compound & space group & theory & valence-band spin splitting Δ$_{v}$ [meV] & valence-band spin-splitting constant [eV Å] & conduction-band spin splitting [meV] & conduction-band spin-splitting coefficient α [eV Å] \\
\hline
triclinic C$_{10}$H$_{11}$NO$_{4}$ & P$\bar{1}$ & r2SCAN + spin-orbit coupling & 0.00 & 0.00 & 0.00 & 0.00 \\
InAlO3 & Pnma & r2SCAN + spin-orbit coupling & 0.00 & 0.00 & 0.00 & 0.00 \\
Cd2SnBr6 & C2/m & r2SCAN + spin-orbit coupling & 0.00 & 0.00 & 0.00 & 0.00 \\
rhombohedral CsRb$_{3}$Au$_{4}$ & R$\bar{3}$m & r2SCAN + spin-orbit coupling & 0.00 & 0.00 & 0.00 & 0.00 \\